Computed values

Task: estimate the PBE+U result for KLaTi$_2$O$_6$ [Fm$\bar{3}$m] (remark: doubtful).
Answer: hole conductivity effective mass (directional harmonic mean) 1.269 m0

Q: What does DFT (LDA) give for SnPbGe2Se4 [Pm] (remark: doubtful: the gap is so narrow that the bands may be inverted)?
A: The hole conductivity effective mass (directional harmonic mean) is 0.236 m0.

Q: What does vdW-DF give for ordered W$_{0.5}$Mo$_{0.5}$Te$_2$ [Pmma] (remark: doubtful)?
A: The hole conductivity effective mass (directional harmonic mean) is 0.755 m0.

Q: What does GLLB-SC give for a two-dimensional (2D) nanosheet of ordered AlTe$_{0.5}$S$_{0.5}$?
A: The hole conductivity effective mass (directional harmonic mean) is 0.231 m0.

Q: What does DFT (LDA) give for O1-NiO$_2$ (remark: doubtful)?
A: The hole conductivity effective mass (directional harmonic mean) is 3.429 m0.

Task: estimate the DFT-PBE result for α-KH$_2$N (remark: doubtful).
Answer: hole conductivity effective mass (directional harmonic mean) 1.398 m0

Q: What does DFT (r2SCAN) give for Y$_2$Al$_3$InN$_6$ [C2/m] (remark: doubtful)?
A: The hole conductivity effective mass (directional harmonic mean) is 0.550 m0.

Q: What does mBJ give for K2PdF6 [Fm-3m] (remark: doubtful)?
A: The hole conductivity effective mass (directional harmonic mean) is 8.617 m0.

Q: What does DFT (r2SCAN) give for PbCdSSe [R3m]?
A: The hole conductivity effective mass (directional harmonic mean) is 0.372 m0.

Task: estimate the DFT-PBE result for Mg$_2$Zn$_3$CdO$_6$ [Cm].
Answer: hole conductivity effective mass (directional harmonic mean) 0.637 m0

Task: estimate the DFT-PBE result for Ga$_2$Sc$_3$AlB$_2$N$_8$ [C2].
Answer: hole conductivity effective mass (directional harmonic mean) 1.248 m0

Q: What does TASK give for BaSr$_3$Ca$_2$Mo$_2$O$_{12}$ [P$\bar{4}$m2] (remark: doubtful)?
A: The hole conductivity effective mass (directional harmonic mean) is 1.309 m0.